{"formula": "CdAl2Te4", "sg": "P-42m", "xc": "SCAN0", "theoretical smallest direct gap [eV]": 3.141}